Simulation summary

With Boltzmann transport at a constant relaxation time (r²SCAN's bands fitted to HSE06's, with spin-orbit coupling), we obtain for In3S2 (space group C2/m) (temperature: 900, bands: hse06) a Seebeck coefficient without doping at 900 K of -209 μV/K.